Computed values

Ba6Pt2Au (P-31m), (10-10) surface, 20.5 Å film by PBEsol -> γ_surf 0.6 J/m2
Mn2CoO6, Tc substituting for Mn in a sheet, 1 in 8 by r2SCAN (remark: doubtful) -> unit-cell parameter a 4.936 Å, out-of-plane distance between the outermost atoms 1.919 Å, mean distance between the dopant and its 6 nearest neighbours 1.966 Å, change in the in-plane area per atom 1.278 %
(010) RaAg2SnS4 surface (I222), 10.8 Å film by r2SCAN -> γ_surf 0.3 J/m2
(001) ZrMoGe surface (Pnma), 8.3 Å film by PBEsol -> D(E) averaged from about 0.2 eV below to about 0.2 eV above E_F 0.657 states/eV per atom